Calculated properties

reaction H2* → 2 H* on Si-terminated PtSi(011) (axes b < a < c) precovered with 11.4 F per nm², slab area 1.58 × 10⁻¹⁴ cm² per cell by rev-vdW-DF2 (remark: the layer has a lower arrangement that the search missed; the surface itself rearranges; counts from the reactant's rearranged layer; the search may have missed a lower arrangement of the layer; may include a further rebuilding of the surface; the layer is metastable) -> TS bond distance of the cleaving H–H bond 1.13 angstrom, magnitude of the imaginary frequency at the transition state in the rigid-slab approximation 573 cm^-1, transition-state net Bader charge of the adsorbate 0.09 e, zero-point energy correction to the forward activation energy -0.01 eV
the reaction H2* → 2 H* on Al-terminated Al3Ta(110) precovered with 17.2 Al per nm², 1.4 nm² cell by rev-vdW-DF2 -> TS bond distance of the cleaving H–H bond 1.33 angstrom, magnitude of the imaginary frequency at the transition state in the rigid-slab approximation 1072 cm^-1, transition-state net Bader charge of the adsorbate -1.00 e, zero-point energy correction to the forward activation energy -0.08 eV
the reaction H2* + Cl* → HCl* + H* on Al/Rh-terminated RhAl(110) precovered with 6.9 Cl per nm², 1.01 nm² cell by rev-vdW-DF2 -> TS bond distance of the cleaving H–H bond 1.28 angstrom, length of the forming H-Cl bond in the transition state 1.45 angstrom, magnitude of the imaginary frequency at the transition state in the rigid-slab approximation 222 cm^-1, transition-state net Bader charge of the adsorbate -0.36 e, zero-point energy correction to the forward activation energy -0.09 eV
reaction H2* + F* → HF* + H* on Ru/Si-terminated CsCl-type RuSi(110) precovered with 15.4 F per nm², slab area 0.97 × 10⁻¹⁴ cm² per cell by rev-vdW-DF2 (remark: the layer has a lower arrangement that the search missed; the surface itself rearranges; the layer rearranges into a lower form than its reference; the search may have missed a lower arrangement of the layer; may include a further rebuilding of the surface; the layer is metastable) -> TS bond distance of the cleaving H–H bond 0.94 angstrom, length of the forming H-F bond in the transition state 1.37 angstrom, magnitude of the imaginary frequency at the transition state in the rigid-slab approximation 615 cm^-1, transition-state net Bader charge of the adsorbate -0.39 e, zero-point energy correction to the forward activation energy -0.05 eV